1. Pb(OH)Br (C2/m): an optimally tuned hybrid (PBE-based) tuned share of exact exchange at short range 38.2 %, spread of the Wannier function that it's tuned on 2.39 Å²
2. delafossite CuO₂Sc (R3̄m, no. 166): an optimally tuned hybrid (PBE-based) tuned share of exact exchange at short range 26.2 %, spread of the Wannier function that it's tuned on 1.15 Å²
3. RbKSn2O3 (R-3m): an optimally tuned hybrid (PBE-based) tuned share of exact exchange at short range 39.4 %, spread of the Wannier function that it's tuned on 4.13 Å²
4. sulvanite-type Cu₃Te₄V (P4̄3m, no. 215): an optimally tuned hybrid (PBE-based) tuned share of exact exchange at short range 13.5 %, spread of the Wannier function that it's tuned on 3.27 Å²
5. BaO₃ (Aea2, no. 41): an optimally tuned hybrid (PBE-based) tuned share of exact exchange at short range 39.4 %, spread of the Wannier function that it's tuned on 2.75 Å²
6. RbSb5S8 (Cm): an optimally tuned hybrid (PBE-based) tuned share of exact exchange at short range 22.5 %, spread of the Wannier function that it's tuned on 2.17 Å²
7. O₃SrZn₂ (Immm, no. 71): an optimally tuned hybrid (PBE-based) tuned share of exact exchange at short range 26.4 %, spread of the Wannier function that it's tuned on 1.15 Å²
8. AgInSSe (I2₁2₁2₁, no. 24): an optimally tuned hybrid (PBE-based) tuned share of exact exchange at short range 30.5 %, spread of the Wannier function that it's tuned on 2.54 Å²
9. Zn2TaN3 (Cmc21): an optimally tuned hybrid (PBE-based) tuned share of exact exchange at short range 19.0 %, spread of the Wannier function that it's tuned on 1.79 Å²
10. Hg₂S₃Zn (Cmc2₁, no. 36): an optimally tuned hybrid (PBE-based) tuned share of exact exchange at short range 24.9 %, spread of the Wannier function that it's tuned on 2.27 Å²
11. cadmium thiogallate (CdGa₂S₄): an optimally tuned hybrid (PBE-based) tuned share of exact exchange at short range 29.2 %, spread of the Wannier function that it's tuned on 2.51 Å²
12. CsLiZnTe2 (I-4m2): an optimally tuned hybrid (PBE-based) tuned share of exact exchange at short range 34.4 %, spread of the Wannier function that it's tuned on 3.28 Å²